Computed values

| formula | space group | system | functional | remark | result |
|---|---|---|---|---|---|
| W | Pm-3n, #223 | vacancy-mediated migration of Zr, substituting for W, as a complex with a vacant W site | PBEsol on r2SCAN geometries | the same calculation in r2SCAN missed its lab check on differences between solutes | Q with thermal equilibrium vacancies 6.68 eV; diffusion activation energy at constant vacancy concentration 2.92 eV |
| the reaction Si3H8* → SiH3SiH2SiH2* + H* on Si-terminated tetragonal MoSi2(112) precovered with 1.8 C6H6 per nm² | - | 1.65 nm² cell | rev-vdW-DF2 | - | Si-H bond length in the transition state (breaking bond) 1.72 Å; magnitude of the TS imaginary frequency with the slab atoms held fixed 215 cm⁻¹; net charge on the adsorbate at the saddle point (Bader partitioning) -0.39 e; zero-point energy correction to the forward activation energy -0.06 eV |
| β-Ga2O3 (C2/m) with Pb on 8.33% of the Ga sites (3.2×10²¹ cm⁻³) | - | periodic array of neutral dopants, site beside 6 O, at the undoped r2SCAN lattice, site symmetry m, no spin-orbit coupling | r2SCAN meta-GGA | not checked against measurements; its carriers are neither clearly free nor bound | change in VBM energy due to doping, with the host atom cores as reference -0.042 eV; remaining spectral weight at the top of the valence band 81 %; Pb contribution to the valence band maximum 0.5 %; VBM spin splitting (minority − majority) 0.053 eV |
| zinc-blende SiGe | F-43m | Se on Si's site, an ordered alloy, charge +1, spin 1/2, about Td symmetry, nucleus: Ge with 4 Si at 2.40 Å, 3.78 Å from the atom with the most spin, mean of 12 alike | PBEsol on HSE06 geometries | the isotropic part lacks core polarization | isotropic component of the germanium-73 hyperfine tensor -6.80 MHz; anisotropic ⁷³Ge hyperfine coupling constant b (A∥ = a + 2b) -0.26 MHz |
| ZrSiO4 | I41/amd | Ru on Zr's site, in the growth that favours it most, with chemical potentials relative to the elements of -1.39 eV for Ru and -9.29 eV for Zr | r2SCAN with HSE06 band edges | an unsure finite-size correction; not checked against measurements | formation energy in the -4 charge state with the Fermi level at the valence band maximum 22.39 eV |
| amorphous SiO2 surface with OH at an areal density of 4.1 nm⁻² | - | Ge atom (in Cl2Ge; bonded to 2 Cl, and to 2 O of the surface) of the adsorbed product of the step O-H* + O-GeCl3* → (O)2GeCl2* + HCl (earlier: GeCl4 binds at O-H and loses Cl as HCl), surface coverage 0.69 nm⁻² | r2SCAN+rVV10 | one small patch, and a learned potential made the glass; the surface is metastable, as it has a lower form; the product may have lower forms | distance from Ge to its nearest bonded Cl neighbour 2.10 Å; largest bonded Ge–Cl distance 2.11 Å; minimum Ge–O bond distance to the substrate 1.74 Å; maximum bond length r_max(Ge–O_surf) 1.75 Å; vertical distance above the highest heavy atom of the adsorbate-free surface 0.2 Å |
| one W atom coadsorbed with 0.25 monolayer of O on Ru(0001) | - | - | r2SCAN+rVV10 | the slab's magnetism may be an artefact; the added element's arrangement is assumed | closest O separation at the diffusion saddle point (lowest-barrier hop) 1.83 Å; adatom z coordinate at the saddle point of the easiest hop, with the clean surface's topmost atom at z = 0 0.75 Å; QTAIM (Bader) charge at the saddle point of the lowest-barrier hop 1.57 e; adatom spin moment magnitude (Hirshfeld) at the lowest-barrier hopping saddle point 0.00 Bohr magnetons |
| PH3 on clean Ni(100) | - | 1.04 intact molecules per nm² | RPBE | the same calculation in r2SCAN+rVV10 missed its lab check; at best metastable, as a reacted form is lower in r2SCAN+rVV10 | E_ad (negative values indicate attraction to the surface) -0.92 eV |
| non-crystalline In-Zn oxide of metal composition In:Zn = 5:1 | - | O atom (neighbours Zn at 1.99 Å (which has 4 O), In at 2.17 Å (6 O), In at 2.22 Å (5 O), In at 2.23 Å (6 O)), defect-free, melt-quenched sample 3, broadened by 1 eV, energy scale aligned to the experimental peak of ZnO | r2SCAN with a full core hole | such values missed their lab check; a learned potential made the glass | O K-edge onset energy (σ = 0.25 Mb) 531.66 eV; centroid energy of the O K-edge absorption spectrum between 528 and 548 eV 538.25 eV; energy of the 1st of 3 peaks in the oxygen K-edge X-ray absorption spectrum 533.9 eV; energy of the 2nd of 3 maxima in the oxygen K-edge X-ray absorption spectrum 536.7 eV; oxygen K-edge NEXAFS peak position (3rd peak out of 3) 538.4 eV |
| reactant complex of the gas-phase oxidative addition NbCp(CO)3 + SiH2Cl2 → NbH(SiHCl2)Cp(CO)3 | - | S = 0 | PW6B95-D3(BJ)//ωB97X-D3(BJ) | not checked against measurements | enthalpy minus the summed enthalpies of the isolated reactants, all at 298 K -63.8 kJ/mol |
| h-BN | P63/mmc, #194 | C–vacancy complex (C_B–V_N), at the measured lattice, charge +1, spin 1/2, about C2v symmetry, nucleus: N with 3 B at 1.42 to 1.45 Å, 4.03 Å from the atom with the most spin, mean of 2 alike | r2SCAN on HSE06 geometries | in a test radical the isotropic part was over 25% off the all-electron value | a_iso(¹⁴N) 11.7 MHz; axial part b of the ¹⁴N hyperfine interaction (A∥ = a_iso + 2b) 1.60 MHz |
| non-crystalline In-Zn oxide of metal composition In:Zn = 1:2 | - | hydroxyl's O at interstitial H (charge +1) | r2SCAN with half a core hole | such values missed their lab check; a learned potential made the glass; some sites aren't minima in HSE06; some sites include a lasting rearrangement of the glass | O K-edge XAS onset energy averaged over 27 sites (at a cross section of 0.25 Mb, broadened by 1 eV, aligned to the experimental ZnO peak) 533.45 eV; minimum O K-edge absorption onset over 27 sites (cross-section threshold 0.25 Mb, 1 eV broadening, calibrated to the measured ZnO peak) 532.62 eV; photon energy at which the O K-edge absorption cross-section rises to 0.25 Mb (highest of 27 sites, 1 eV broadening, calibrated on the experimental ZnO peak) 534.15 eV; O K-edge onset std. dev. (1σ, 27 sites) 0.38 eV; arithmetic mean of the oxygen K-edge onsets of the 3 sites whose bonding environment is 2 In (defined at 0.25 Mb, 1 eV spectral broadening, energy axis calibrated with the measured ZnO peak) 532.98 eV; ⟨E_onset⟩ of O K-edge XAS over the 6 sites bound to 2 In and 1 Zn (σ = 0.25 Mb, 1 eV smearing, energy scale set by the measured ZnO peak) 533.43 eV |
| fluorinated (001)-oriented m-HfO2 slab with 7.6 bridge-bonded F atoms per nm² | - | surface Hf atom (bonded to 4 O, 2 F and H; 1.1 Å below the adsorbate-free surface's top heavy atom) beside intact adsorbed GeH4, surface coverage 0.95 nm⁻² | r2SCAN ΔSCF on r2SCAN+rVV10 geometries | its lab check passed, but had no case like this; one of several forms of this termination; the surface is metastable, as it has a lower form; its calibration, in a metal, may not carry over; less sure for a transition metal in a compound | binding energy E_b of the hafnium 4f7/2 level with respect to the vacuum level of the surface without adsorbates (calibrated to one measured line) 22.69 eV |
| HBr on the monoclinic ZrO2(-111) facet, hydroxylated with 2.3 terminal and 2.3 bridging OH per nm² and carrying 2.3 H2O per nm² | - | coverage 0.75 per nm², reacted: split into Br (on Zr) and H (on O), 1 Br-H bond opened | HSE06-D3//r2SCAN+rVV10 | not checked against measurements; other products may be lower | reactive adsorption energy from the gas (negative if exothermic) -1.83 eV |
| InP | - | O–O complex (O_P–O_P), charge +1, spin 1/2, about Cs symmetry, nucleus: O with 4 In at 2.27 to 2.43 Å, part of the defect, 2.43 Å from the atom with the most spin | HSE06 hybrid DFT | this charge is never the stable one | smallest-magnitude principal value of the ¹⁷O hyperfine tensor -97.7 MHz; ¹⁷O HFC principal value A_ii (second largest in magnitude) -98.2 MHz; ¹⁷O HFC principal value A_ii (greatest in magnitude) -126 MHz; core-polarization contribution to the ¹⁷O isotropic hyperfine coupling constant 5.90 MHz |
| α-Al2O3 | R-3c | Cr on Al's site, charge +2, spin 1/2, about C1 symmetry, nucleus: O with 1 Cr at 1.82 Å and 3 Al at 1.92 to 2.07 Å, 1.82 Å from the atom with the most spin | r2SCAN on HSE06 geometries | the sign means little, as η is near 1 | eQV_zz/h at the ¹⁷O nucleus 3.72 MHz |
| amorphous InGaZnO_x (In/Ga/Zn molar ratio 2/1/2) | - | O atom (bonded to 2 In, 1 Ga and 1 Zn; 3.23 Å from the defect) at an O vacancy with one H 3.2 Å away (charge -1; as H on metal; the missing O was bonded to 1 In, 1 Ga and 2 Zn; the metals nearest to the vacant site are Ga at 1.5 Å, In at 1.9 Å, Zn at 2.2 Å, In at 3.0 Å and In at 3.6 Å) | LAK on r2SCAN geometries | such values missed their lab check; a learned potential made the glass; metals trap two of the electrons, and in HSE06 such forms are almost never as stable as charge +1 | ¹⁷O quadrupolar coupling constant C_Q 2.96 MHz |
| C on Si's site with added H near the interface of nitrided SiO2 on the polar faces of 4H-SiC | - | 5.8 Å inside 4H-SiC at interface 1 with nitrided SiO2 (Si face, (0001)) | r2SCAN meta-GGA | one site in one model; shallow levels aren't counted | lowest-formation-energy charge state with the Fermi level at the valence band edge of 4H-SiC 1 e; most stable charge state when E_F lies at the CBM of 4H-SiC -1 e |
| amorphous InGaZnO_x (In/Ga/Zn molar ratio 1/4/1) | - | O atom (bonded to 2 In and 2 Ga at 1.97 to 2.16 Å), defect-free, melt-quenched sample 3 | r2SCAN with semicore states | such values missed their lab check; a learned potential made the glass | ¹⁷O quadrupolar coupling constant C_Q -2.81 MHz |
| PdSi | Pnma | MnP-type structure, axes b < a < c, in shear on (001) along [010], other stresses relaxed | DFT (PBEsol) | - | shear component of the Cauchy stress at an imposed shear strain of 1.4% 1.21 GPa; shear component of the Cauchy stress at an imposed shear strain of 3.5% 3.00 GPa; shear component of the Cauchy stress at an imposed shear strain of 7% 5.69 GPa; shear component of the Cauchy stress at an imposed shear strain of 10.5% 7.19 GPa |
| one O atom on free-standing monolayer h-BN with a four-atom hole (one N and its three neighbours) whose 6 rim atoms are replaced by O | - | at its landing site | HSE06-D3(BJ) on r2SCAN+rVV10 geometries | bonds of the sheet break open | calculated band gap at Γ for a periodic sheet of 68 atoms 5.84 eV |
| TiC | Fm-3m | Cd migration by the vacancy mechanism, on Ti's site, paired with a vacancy of Ti | PBEsol on r2SCAN geometries | the same calculation in r2SCAN missed its lab check; a lower path may be missing | diffusion activation energy at constant vacancy concentration 2.21 eV |
| amorphous In-Ga-Zn oxide (In:Ga:Zn = 10:1:1) | - | O atom (neighbours In at 2.14 Å (which has 5 O), In at 2.15 Å (5 O), In at 2.17 Å (7 O), In at 2.18 Å (6 O)), defect-free, quenched sample 6, rearranged to a lower form, 1 eV broadening, energy scale calibrated to ZnO's measured peak | r2SCAN with a full core hole | not checked against measurements; a learned potential made the glass | O K-edge absorption intensity at the top of peak 1 of 2 (as a cross section) 1.37 Mb; O K-edge XAS peak cross-section (peak 2 of 2) 0.72 Mb |
| Sc-substituted wurtzite ZnO (cation-site fraction 12.5%) with compensating cation vacancies (cation-site fraction 6.25%) | - | stress-free, Zn39Sc6O48 SQS supercell, one configuration | DFT-LDA | not checked against measurements | open-circuit longitudinal sound velocity along the c axis 5.79 km s⁻¹ |
| AlAs | - | interstitial Br, ground-state configuration along the migration path | r2SCAN meta-GGA | not checked against measurements | defect relaxation volume in charge state +1 at E_F = E_VBM 27.0 Å³; relaxation volume at charge +1, Fermi level at the bottom of the conduction band 23.8 Å³ |
| Nb2N | P-31m, #162 | C bound to the N vacancy, ground-state N site, CN of C = 6 Nb, including the cost of creating the vacancy, C from diamond, removed N to its elemental standard state | r2SCAN meta-GGA | not checked against measurements | solution energy E_sol excluding zero-point energy 1.08 eV |
| non-crystalline Ga-Zn oxide of metal composition Ga:Zn = 2:1 | - | O atom (bonded to 2 Ga and 1 Zn; 2.80 Å from the defect) at an O vacancy (charge +2; the missing O was bonded to 2 Ga and 1 Zn; nearest metals Ga at 1.8 Å, Zn at 2.3 Å, Ga at 2.4 Å, Ga at 3.1 Å and Ga at 3.1 Å) | r2SCAN meta-GGA | such values missed their lab check; a learned potential made the glass | ¹⁷O quadrupolar coupling constant C_Q 6.22 MHz; asymmetry parameter of the nuclear quadrupole interaction 0.52 |
| gas-phase dissociative ionization e⁻ + Pt(MeCp)HMe2 → Pt(MeCp)HMe⁺ + CH3 + 2 e⁻ | - | - | PBE0-D3(BJ)//ωB97X-D3(BJ) | not checked against measurements | thermochemical threshold at 0 K 9.11 eV |
| dissociation of adsorbed IrCl3 into adsorbed IrCl2 and Cl on CH3-precovered Ir(111) (7.8 CH3 per nm²) | - | 1.03 nm² surface supercell | r2SCAN+rVV10//rev-vdW-DF2 | the same calculation in rev-vdW-DF2 missed its lab check on clean surfaces' barriers | barrier height from the adsorbed reactant to the transition state 0.92 eV; transition-state level on the energy profile, with the gas-phase reactant as zero -1.93 eV; ΔΔE_TS (covered − clean, each vs. gas phase) 2.73 eV |
| GaN | P63mc | recoiling N atom, wurtzite structure, bonded to 4 Ga, 192-atom cell at 0 K, kicked about 3° off the line of one of its bonds, towards that neighbour, 3° from pointing at a bonded neighbour, 71° from the c axis, on a line that passes 0.1 Å from the Ga atom 1.9 Å ahead, one trajectory after a recoil of 29.7 eV | RPBE on r2SCAN geometries | not checked against measurements | stored energy of the relaxed damage 7.72 eV |
| Pca2_1 Hf0.5Zr0.5O2(111) ferroelectric capacitor with Pt(111) electrodes under short-circuit boundary conditions | - | 6 cation planes thick, ordered alloy, fcc Pt strained to fit the film, abrupt single-domain model, polarization counted from cubic fluorite, with 1/2 O removed for each outermost cation at its top interface, polarized away from the top interface, at the interface that the polarization points toward | r2SCAN+rVV10 | not checked against measurements | 2D density of O(film)···Pt(electrode) close contacts 6.6 per nm²; shortest O(film)–Pt(electrode) distance 2.07 Å; average O–Pt contact length (O in the film, Pt in the electrode) 2.13 Å; 2D density of Hf(film)···Pt(electrode) close contacts 13.3 per nm²; shortest Hf(film)–Pt(electrode) distance 2.80 Å; average Hf–Pt contact length (Hf in the film, Pt in the electrode) 3.25 Å |
| GaP | - | Sn substitutional on P, charge 0, spin 1/2, about C1 symmetry, nucleus: P with 4 Ga at 2.33 to 2.37 Å, 3.97 Å from the atom with the most spin | HSE06 hybrid DFT | the isotropic part lacks core polarization | ³¹P HFC A_xx (principal value of smallest magnitude) 7.64 MHz; intermediate-magnitude principal value of the ³¹P hyperfine tensor 10.1 MHz; ³¹P principal hyperfine coupling constant (largest in magnitude) 49.7 MHz |